Calculated properties

compound; system; theory; remark; result
Si2N2O in non-crystalline form; reaction Si-N + HF → Si-F + H-N of one molecule with one Si-N bond, at one 1.73 Å bond picked for a low transition state, with the attacked Si bonded to 3 O and 1 N, and the leaving N to 3 Si at angles of 116° and 123° to the bond; PBE0-D3(BJ) on r2SCAN+rVV10 geometries; a learned potential made the glass; "calculated gap of the cell at Γ (before the molecule comes) 5.38 eV; calculated gap of the cell at Γ (with the molecule beside it, before it reacts) 5.48 eV"
a-SiN:H with 20 at.% H (Si44N62H26 model); reaction Si-H + HF → Si-F + H2 of one molecule with one Si-H bond, at one 1.47 Å bond picked as typical, with the attacked Si bonded to H at 1.47, N at 1.74, N at 1.75 and N at 1.77 Å, and the leaving H to 1 Si; PBE0-D3(BJ) on r2SCAN+rVV10 geometries; the glass is a bond-switching model; "calculated gap of the cell at Γ (before the molecule comes) 6.01 eV; calculated gap of the cell at Γ (with the molecule beside it, before it reacts) 6.02 eV; calculated gap of the cell at Γ (at the transition state) 5.89 eV; calculated gap of the cell at Γ (in the product) 6.02 eV"
amorphous SiBCN network in which 8% of the atoms are hydrogen (simulation cell Si28B24N54C8H10); reaction B-N + HF → B-F + H-N of one molecule with one B-N bond, at one 1.44 Å bond picked for a low transition state, with the attacked B bonded to 3 N, and the leaving N to 1 H, 1 B and 1 Si at angles of 116° and 118° to the bond; PBE0-D3(BJ) on r2SCAN+rVV10 geometries; "the glass is a bond-switching model; this glass's gap and easiest reactions may be those of defects"; "calculated gap of the cell at Γ (before the molecule comes) 3.82 eV; calculated gap of the cell at Γ (with the molecule beside it, before it reacts) 3.81 eV"